{"formula": "o-hafnium oxide", "sg": "Pca2₁", "case": "Ti_Hf–F_O center, charge -1, spin 1, on the O site with 3 Hf at a mean 2.10 Å, about C1 symmetry, nucleus: Hf with 7 O at 2.06 to 2.23 Å, 3.32 Å from the atom with the most spin", "xc": "PBEsol on HSE06 geometries", "remark": "hardly checked against measurements for such a metal; the electron may be partly the host's own; the isotropic part lacks core polarization", "¹⁷⁷Hf Fermi contact hyperfine interaction [MHz]": 4.17, "axial part (A∥ − A_iso)/2 of the ¹⁷⁷Hf hyperfine tensor [MHz]": -0.34}